Calculations on the gas-phase dissociative ionization e⁻ + AlMe(NMe2)2 → AlMe(NMe2) + NMe2⁺ (rearranged) + 2 e⁻ with ωB97M-V//ωB97X-D3(BJ) (remark: not checked against measurements) yield an Eth (thermochemical, 0 K) of 9.77 eV. Calculations on the gas-phase dissociative electron attachment e⁻ + Hf(allyl)(NMe2)3 → Hf(allyl)(NMe2)2⁻ + NMe2 with B2GP-PLYP-D3(BJ)//ωB97X-D3(BJ) (remark: not checked against measurements) yield an Eth (thermochemical, 0 K) of 3.26 eV. With B2GP-PLYP-D3(BJ)//ωB97X-D3(BJ), we obtain for the gas-phase dissociative ionization e⁻ + Te(NH2)(NEt2) → Te(NEt2) + NH2⁺ + 2 e⁻ (remark: not checked against measurements) an Eth (thermochemical, 0 K) of 13.19 eV. Calculations on the gas-phase ion-pair formation e⁻ + BCl2(acac) → BCl2⁺ + acac⁻ + e⁻ (acac: acetylacetonato) with CCSD(T)//ωB97X-D3(BJ) (remark: not checked against measurements) yield an Eth (thermochemical, 0 K) of 10.33 eV. With B2GP-PLYP-D3(BJ)//ωB97X-D3(BJ), we obtain for the gas-phase dissociative ionization e⁻ + Sn(MeCp)2 → Sn(MeCp) + MeCp⁺ + 2 e⁻ (remark: not checked against measurements; a ground state's spin is unsure) an Eth (thermochemical, 0 K) of 10.75 eV. With ωB97M-V//ωB97X-D3(BJ), we obtain for the gas-phase dissociative ionization e⁻ + NMe2Pr → nPr + NMe2⁺ (rearranged) + 2 e⁻ (parent molecule: N,N-dimethylpropylamine) an Eth (thermochemical, 0 K) of 9.03 eV. With ωB97M-V//ωB97X-D3(BJ), we obtain for the gas-phase dissociative ionization e⁻ + MgCp2(OH2) → MgCp2⁺ + H2O + 2 e⁻ (remark: not checked against measurements) an Eth (thermochemical, 0 K) of 8.25 eV. Calculations on the gas-phase dissociative electron attachment e⁻ + BCl2(NC4H8) → BCl(NC4H8) + Cl⁻ (ligand: pyrrolidino) with r²SCAN-D4//ωB97X-D3(BJ) (remark: not checked against measurements) yield an Eth (thermochemical, 0 K) of 1.49 eV.